DFT results

Compound	Space group	System	Method	Remark	⁹¹Zr dipolar hyperfine term T (A∥ = a$_{iso}$ + 2T) [MHz]
monoclinic ZrO$_2$	#14	Ni substitutional on Zr, charge +1, spin 1/2, about C1 symmetry, nucleus: Zr with 7 O at 2.04 to 2.26 Å, 4.23 Å from the atom with the most spin	r2SCAN on HSE06 geometries	hardly checked against measurements for such a metal; a lower, rearranged state exists; the isotropic part lacks core polarization; in a test radical the isotropic part was over 25% off the all-electron value	-0.27
HfZrO4	Pc	C on O's site next to C on O's site, polar orthorhombic phase, Hf and Zr in alternate (001) planes, charge +1, spin 1/2, on the O site with 2 Hf and 2 Zr at a mean 2.19 Å and the O site with 2 Hf and 2 Zr at a mean 2.19 Å, about C1 symmetry, nucleus: Zr with 5 O at 2.04 to 2.25 Å and 2 C at 2.24 to 2.27 Å, 2.24 Å from the atom with the most spin	PBEsol on HSE06 geometries	hardly checked against measurements for such a metal; this charge is never the stable one; the orbital term is left out, and may be large; the isotropic part lacks core polarization	-9.21
α-Al$_2$O$_3$	-	Zr substitutional on Al complexed with a Ca substitutional on Al, charge -1, spin 1/2, about C3 symmetry, nucleus: Zr with 6 O at 2.07 to 2.14 Å, part of the defect and with the most spin	r2SCAN on HSE06 geometries	hardly checked against measurements for such a metal; the orbital term is left out, and may be large; the isotropic part lacks core polarization; in a test radical the isotropic part was over 25% off the all-electron value	-18.4
zircon (ZrSiO$_4$)	-	O vacancy defect complexed with a F substitutional on O, charge -2, spin 1/2, about Cs symmetry, nucleus: Zr with 6 O at 2.11 to 2.33 Å and 1 F at 2.26 Å, 3.38 Å from the atom with the most spin	DD-PBE0 on HSE06 geometries	hardly checked against measurements for such a metal; the orbital term is left out, and may be large; the isotropic part lacks core polarization	0.83
wurtzite AlN	-	Al vacancy defect complexed with a Zr substitutional on Al, charge +1, spin 3/2, about Cs symmetry, nucleus: Zr with 5 N at 1.96 to 2.93 Å, part of the defect, 4.45 Å from the atom with the most spin	PBEsol on HSE06 geometries	the ground state is unsure; the isotropic part lacks core polarization	-0.74
hexagonal La$_2$O$_3$	#164	Zr substitutional on La complexed with an Al substitutional on La, charge 0, spin 1/2, about Cs symmetry, nucleus: Zr with 5 O at 2.05 to 2.34 Å and 1 Al at 3.12 Å, part of the defect and with the most spin	r2SCAN on HSE06 geometries	hardly checked against measurements for such a metal; this charge is never the stable one; the orbital term is left out, and may be large; the isotropic part lacks core polarization; in a test radical the isotropic part was over 25% off the all-electron value	-3.57
α-quartz SiO$_2$	#154	Zr substitutional on Si complexed with a N substitutional on O, charge +2, spin 1/2, about C1 symmetry, nucleus: Zr with 6 O at 1.87 to 2.89 Å and 1 N at 2.17 Å, part of the defect, 2.17 Å from the atom with the most spin	r2SCAN on HSE06 geometries	the isotropic part lacks core polarization; in a test radical the isotropic part was over 25% off the all-electron value	-1.91